Computed values

Bi2LaS6Sr (space group P21/c) | r2SCAN+rVV10 | average electron effective mass: 0.51 m_e